Computed values

compound  space group  system  method  remark  result
α-Al₂O₃(0001) (hydroxylated, bridging OH: 15.3 nm⁻²)  -  band of the O-H stretch of hydrogen-bonded OH bonded to two Al (the higher in wavenumber of 2 such; one mode per cell) at the reacting site after the step O-SiMe3* + ZnEt2 → O-ZnEt* + SiMe3Et (earlier: SiMe3(NMe2) binds at O-H and loses NMe2 as HNMe2), in-plane cell area of 1.4 nm²  rev-vdW-DF2  the product may have lower forms  mean length of the stretching bonds 0.975 Å
near-interface Si dangling bond with one Si–Si and two Si–O back bonds in a stack of SiO₂ on Si₀.₇₅Ge₀.₂₅(110) coherently strained to Si  -  1.4 Å into the amorphous SiO2 from interface 1, total charge 0, reaction: Si-F + H2O → Si-OH + HF  RPBE  one path at one site in one model; an end point may not be fully relaxed; the reactants have a lower arrangement; not checked against measurements  reaction energy (final less initial state) -0.44 eV
zirconium disilicide  #63  unsupported 0.84-nm-thick nanosheet with (110) faces, made, 14 atomic layers, symmetric Si termination, as-cut d_12 = 0.37 Å to the subsurface Si layer, T = 300 K, I ∥ [001]  r²SCAN  not checked against measurements  ballistic conductance per width (Fermi level shifted by -0.2 eV) 5.24 G₀/nm; ballistic conductance per width (Fermi level shifted by -0.1 eV) 4.23 G₀/nm; ballistic conductance per width (Fermi level shifted by +0.1 eV) 4.55 G₀/nm; ballistic conductance per width (Fermi level shifted by +0.2 eV) 4.20 G₀/nm
polar Pca2₁ ZrO₂ with cation-site fractions of 6.25% Y and 6.25% V  -  unstressed, one Zr₂₈Y₂V₂O₆₄ SQS, uniform polarization inversion, polar → tetragonal → reversed polar  r²SCAN+rVV10  this method missed its lab check; the path passes a structure below both polar states; probably an upper bound; real films switch at far lower fields  intrinsic coercive field from the path's steepest slope (forward) 10.3 MV/cm; intrinsic coercive field from the path's steepest slope (backward) 10.7 MV/cm